First-principles data

surface reaction Ta(NH)Br2(ads) → Ta(HBr)NBr(ads) on N-terminated ε-TaN(10-11) by r2SCAN+rVV10//rev-vdW-DF2 (remark: this method puts whole depositions too far uphill) → ΔE_r (each adsorbed species calculated separately) 2.42 eV
Si at the Σ11 (113)[1-10] symmetric tilt grain boundary in fcc Rh, one solute atom per 0.84 nm² by r2SCAN (remark: not checked against measurements) → E(solute at its most stable site on either fracture surface) − E(solute on a substitutional site in bulk Rh) -0.85 eV
polar orthorhombic (Pca21) HfO2 with La on 3.12% of the cation sites and F on 1.56% of the anion sites, stress-free, one quasi-random Hf31LaO63F cell, single domain, axis 1 the long one and 3 along the polarization as counted from fluorite by HSE06 (remark: not checked against measurements) → elastic stiffness constant C44 96 GPa, elastic stiffness constant C55 88 GPa, elastic stiffness constant C66 130 GPa
splitting of Si(CH3)3–CH3 (a cluster mimicking low-k organosilica) at the Si–C bond by HF under aqueous conditions, reactants plus 3 explicit H2O, etchant conc. 1 M, direct non-adduct route by ωB97M-V/C-PCM//B3LYP-D4 (remark: this method missed its lab check) → Gibbs energy change ΔG for forming the prereaction complex from the separated reactants at 25 °C 36.0 kJ/mol, G(TS1) − G(separated reactants) for H transfer at 25 °C 176.7 kJ/mol, ΔG (separated reactants → intermediate, bond uncleaved, T = 25 °C) 168.9 kJ/mol, Gibbs energy of the second transition state relative to the separated reactants (Si-F forms and Si-C breaks, 25 °C) 173.1 kJ/mol, ΔG_PC relative to isolated reactants (T = 25 °C) -82.5 kJ/mol
N dangling bond (back-bonded to two Si) near the SiO2/Si3N4 interface, 4.9 Å into the amorphous Si3N4 from interface 1, total charge 0, reaction: N-H → bare N + H on a nearby anion by r2SCAN + harmonic transition-state theory (remark: one path at one site in one model; only H's modes are counted; no tunnelling; not checked against measurements) → k_f,H/k_f,D at 125 °C 3.4, k_f,H/k_f,D at 400 °C 2.3, H/D KIE for the reverse step at 125 °C 3.6, H/D KIE for the reverse step at 400 °C 2.3
alpha-quartz silicon(IV) oxide in P3221, interstitial Fe (Fe_{i}), charge +2, spin 2, about C1 symmetry, nucleus: O with 2 Si at 1.65 to 1.68 Å and 1 Fe at 2.21 Å, 2.21 Å from the atom with the most spin by HSE06 → ¹⁷O A-tensor eigenvalue of smallest magnitude -7.24 MHz, ¹⁷O principal hyperfine coupling constant (middle by magnitude) -7.70 MHz, ¹⁷O principal hyperfine coupling constant (largest in magnitude) -12.6 MHz, core spin-polarisation contribution to A_iso(¹⁷O) 0.80 MHz
amorphous InGaZnO4, O atom (bonded to 1 In and 2 Zn; 3.16 Å from the defect) at an O vacancy holding one H (charge -1; as H on metal; the missing O was bonded to 1 In and 3 Zn; nearest metals Zn at 1.7 Å, Zn at 1.9 Å, Zn at 2.6 Å, In at 3.1 Å and Ga at 3.3 Å) by HSE06 on r2SCAN geometries (remark: such values missed their lab check; a learned potential made the glass; metals trap two of the electrons, and in HSE06 such forms are almost never as stable as charge +1) → ¹⁷O QCC (C_Q) 5.30 MHz
polar orthorhombic (Pca21) HfO2 with La on 12.5% of the cation sites and Ta on 12.5% of the cation sites, stress-free, one quasi-random Hf24La4Ta4O64 cell, uniform polarization reversal through the tetragonal structure by r2SCAN+rVV10 (remark: the polar phase is strongly distorted; the tetragonal structure is no minimum here, so the path may pass by others) → average relative displacement of anions and cations on polarization reversal 0.457 Å, effective charge per anion over the polarization reversal path -1.96 e
gaseous InHEt2⁺, doublet, cation of: diethylhydridoindium by ωB97X-D3(BJ) → In–H interatomic distance (central atom to ligand) 1.681 Å, shortest center-to-ligand In-C distance 2.106 Å, longest In–C distance from the central atom to a ligand 2.501 Å, carbon–indium–carbon angle 102 °, smallest ∠(C–In–H) 96 °, largest C–In–H bond angle 161 °
NaCl-type Al0.67Sc0.33N with calcium substituting for 2.08% of the cations and oxygen for 2.08% of the anions, stress-free, Al31Sc16CaN47O SQS supercell, one configuration by PBEsol (remark: not checked against measurements) → unit-cell dimension a 4.229 Å
the reaction BHCl* → BH* + Cl* on Mo(110) by rev-vdW-DF2 → length of the breaking B-Cl bond in the transition state 2.16 Å, magnitude of the imaginary vibrational wavenumber at the saddle point, slab kept rigid 221 1/cm, net Bader charge of the adsorbate at the transition state -0.94 e, ZPE correction to the forward barrier -0.03 eV
gas-phase dissociative electron attachment e⁻ + CoCp(CO)(N2) → Co(CO)(N2)⁻ + Cp by ωB97M-V//ωB97X-D3(BJ) (remark: not checked against measurements; the double hybrid and the other functionals disagree; a ground state's spin is unsure; spin-contaminated) → thermochemical threshold E_th(0 K) 2.46 eV
gaseous Ga(NCO)3⁻, doublet, anion of: tris(isocyanato)gallium by ωB97X-D3(BJ) → Hirshfeld partial charge on gallium 0.43 e, Hirshfeld charge on each isocyanato ligand -0.48 e, Hirshfeld ρ_s(Ga) 0.71, Hirshfeld spin population on each isocyanato ligand 0.10
ligand-exchange equilibrium [VO2(OH)2]⁻ + HF ⇌ [VO2F(OH)]⁻ + H2O in water by PBE0-D3(BJ)/SMD//B3LYP-D4 with 12 explicit outer waters (remark: not checked against measurements, and ωB97M-V/SMD's mean absolute error on binding constants is 1.8 log units) → log K at 25 °C 3.5
amorphous HfO2 with 6.7 F per nm², reaction Hf* + 4 F* + Sn(acac)2(g) → Hf vacancy + HfF3(acac)(g) + SnF(acac)(g) at a top Hf atom (originally bonded to 5 F and 1 O), 1.19 nm² cell by HSE06-D3(BJ)//r2SCAN+rVV10 (remark: r2SCAN+rVV10 missed its lab check on which materials etch; one patch of a glass that a learned potential made; the surface is metastable, as it has a lower form) → overall reaction energy per removed atom 3.46 eV
adsorbate-free Ru(0001), C atom (bonded to 3 H and N; one of 6 alike) of intact adsorbed SiH(NMe2)3, coverage 0.99 × 10¹⁴ cm⁻² by r2SCAN ΔSCF on r2SCAN+rVV10 geometries (remark: not checked against measurements; at best metastable, as a reacted form is lower) → C 1s core-level shift (CLS) referenced to C with 3 H and one N as bonded neighbors in the free SiH(NMe2)3 molecule, corrected by adding the work function of the adsorbate-free surface -0.20 eV, initial-state part of the C 1s shift (relative to C bonded to 3 H and N in gaseous SiH(NMe2)3, after adding the adsorbate-free surface's work function) 2.13 eV, final-state (screening) part of the C 1s shift (relative to C bonded to 3 H and N in gaseous SiH(NMe2)3, after adding the adsorbate-free surface's work function) -2.33 eV
capture of a free electron by vapor-phase Y(OH)3 with dissociation to Y(OH)2⁻ + OH by ωB97M-V//ωB97X-D3(BJ) (remark: not checked against measurements) → thermochemical threshold E_th(0 K) 4.60 eV
polar orthorhombic (Pca21) HfO2 with Sc on 12.5% of the cation sites and F on 6.25% of the anion sites, stress-free, Hf28Sc4O60F4 SQS supercell, one configuration by r2SCAN (remark: not checked against measurements) → unit-cell dimension a 5.243 Å, cell parameter b 5.029 Å, c-axis length 5.072 Å
ScF3(100), fivefold site, top Sc atom (originally bonded to 5 F) carrying 2 OCH3 (the surface has 2 F fewer), lateral cell area of 1.62 nm² by r2SCAN+rVV10 → Bader partial charge on the scandium atom 2.22 e, combined Bader charge of the ligands -1.30 e, outward shift of the Sc atom 0.00 Å, minimum Sc-surface bond length 2.00 Å, number of remaining Sc–surface bonds 4
a-In–Ga–Zn–O with cation ratio In:Ga:Zn = 1:2:1, In atom (bonded to 5 O; to 6 O without the defect; 3.94 Å from the defect) at an O vacancy holding one H (charge -1; as H on metal; the missing O was bonded to 1 In, 2 Ga and 1 Zn; nearest metals Zn at 1.8 Å, In at 2.2 Å, Ga at 2.4 Å, Ga at 3.1 Å and Zn at 3.4 Å) by LAK on r2SCAN geometries (remark: such values missed their lab check, which had only other elements; a learned potential made the glass; it may ionize in a larger cell; metals trap two of the electrons, and in HSE06 such forms are almost never as stable as charge +1; the sign means little, as η is near 1) → ¹¹⁵In C_Q -237 MHz
adsorbed SiH4 on Ni(111) by rev-vdW-DF2 (remark: this method missed its lab check on binding energies; some starts fell apart, so it may be short-lived) → adsorption Gibbs free energy ΔG_ads(T, p) at T = 200 °C and p = 10 Pa, harmonic approximation -0.87 eV, adsorption Gibbs free energy ΔG_ads(T, p) at T = 300 °C and p = 10 Pa, harmonic approximation -0.66 eV, adsorption Gibbs free energy ΔG_ads(T, p) at T = 400 °C and p = 10 Pa, harmonic approximation -0.45 eV
clean (111) surface of platinum, one impact of a neutral 4 eV Xe atom, incident angle 45° (0° = normal), undeflected path 1.69 Å from one Pt and 0.41 Å from a second, both in the top layer, sample at 0 K, depths referenced to the topmost host atom, negative outward by r2SCAN molecular dynamics (remark: one trajectory, not a mean) → depth of the impinging particle after 143 fs of simulation time -2.15 Å, depth of the impinging particle after 179 fs of simulation time -2.28 Å, depth of the impinging particle after 245 fs of simulation time -2.83 Å, depth of the impinging particle after 305 fs of simulation time -3.42 Å, depth of the impinging particle after 365 fs of simulation time -3.99 Å, depth of the impinging particle after 425 fs of simulation time -4.55 Å
polar orthorhombic (Pca21) HfO2 with Ca on 3.12% of the cation sites and compensating vacancies on 1.56% of the O sites, (111) film at -2% biaxial strain, one quasi-random Hf31CaO63 cell, uniform polarization reversal with oxygen crossing the cation planes, through Pbcm by r2SCAN+rVV10 (remark: not checked against measurements) → ferroelectric switching energy barrier 149.6 meV per formula unit, relative energy of the reversed state (initial state = 0, dopants not redistributed) 0.4 meV per formula unit, half of the polarisation reversal 2P_s along the c-axis 64.8 μC/cm2, out-of-plane P_s 38.7 μC/cm2
aluminium nitride (AlN), interstitial Fe (Fe_{i}), under the most favourable growth conditions for the dopant, Δμ_Fe = 0 eV relative to the elemental phase by r2SCAN with HSE06 band edges (remark: a lower state may be missing; the defect may not keep this charge in a larger cell; an unsure finite-size correction; not checked against measurements) → charge-state +4 formation energy (E_F at the VB maximum) 1.19 eV
bimolecular gas-phase exchange Pt(CH3)2(CO)2 + Si2H6 → PtH(CH3)(CO)2 + CH3SiH2SiH3 by PW6B95-D3(BJ)//ωB97X-D3(BJ) (remark: not checked against measurements) → enthalpy of reaction at 298 K -39.9 kJ/mol
Cu(CH3C(O)CHC(CH2)O)* → Cu* + CH3C(O)CHC(CH2)O* on θ-CuAl2(001) (Al termination) by harmonic transition-state theory on optB88-vdW//rev-vdW-DF2 (remark: the same calculation in rev-vdW-DF2 missed its lab check on barriers) → log10 of the forward rate coefficient in s⁻¹ at 200 °C 10.4, log10 of the forward rate coefficient in s⁻¹ at 300 °C 10.8, log10 of the forward rate coefficient in s⁻¹ at 400 °C 11.1
β-Si3N4(0001) with 6.0 NH2 and 6.0 NH per nm², reaction N-Hf(C5H5)(NMe2)2* + NH3 → N-Hf(C5H5)(NH2)(NMe2)* + HNMe2 (co-reactant's ligand exchange; following N-H* + HfCp(NMe2)3 → N-Hf(C5H5)(NMe2)2* + HNMe2; the grafted Hf is bonded to one NH of the surface), 1.50 nm² cell by ωB97M-V//r2SCAN+rVV10 (remark: not checked against measurements) → reactant adsorption energy (negative if bound) -0.33 eV, E_rxn (separated products vs. separated reactants) 0.11 eV, energy of reaction from isolated reactants to isolated products, at the best site identified -0.13 eV, energy of the adsorbed products relative to the separated reactants, before desorption 0.01 eV, E_des of the gaseous product 0.10 eV
Ba-doped monoclinic ZrO2 (P21/c) with Ba on 3.12% of cation sites and charge-compensating vacancies on 1.56% of O sites, +2% biaxial strain relative to the polar phase's (001) plane, lowest-energy orientation for this phase, one Zr31BaO63 SQS cell by HSE06 on r2SCAN+rVV10 geometries (remark: not checked against measurements) → energy difference from the polar Pca2_1 film, E − E_film(Pca2_1) -76.6 meV per formula unit
Rh⁻ + N2 dissociation channel of gaseous Rh(N2)⁻ by ωB97M-V//ωB97X-D3(BJ) (remark: not checked against measurements; unsure, as CCSD(T) disagrees; an atom's spin-orbit lowering may be too small) → D(0 K) 0.41 eV
polar orthorhombic (Pca21) HfO2 with Sn on 3.12% of the cation sites and uncompensated vacancies on 1.56% of the O sites, stress-free, one quasi-random Hf31SnO63 cell, uniform polarization reversal with the polar and spacer layers swapping roles by r2SCAN+rVV10 (remark: not checked against measurements) → relative energy of the reversed state (initial state = 0, dopants not redistributed) 20.2 meV per formula unit, half of the polarisation reversal 2P_s along the c-axis 51.6 μC/cm2
third transition state in the aqueous cleavage of the Ge-Si bond of Ge(SiH3)(OH)2-SiH3 (a cluster model of SiGe) by water (helped by ethylenediamine), 3 further explicit waters, etchant at 1 mol/L, associative path; at this point: H transfer by B3LYP-D4/C-PCM → Ge(central)–Si(leaving) bond length 4.105 Å, abs(ν_imag) 1106 1/cm
CH3CHC(a) → CH2CHC(a) + H(a) on the Si-terminated (10-12) face of TaSi2 by harmonic transition-state theory on rev-vdW-DF2 (remark: this method missed its lab check on barriers; the surface itself rearranges) → base-10 logarithm of the per-site reverse rate constant in s⁻¹ at 300 °C and unit coverages 4.6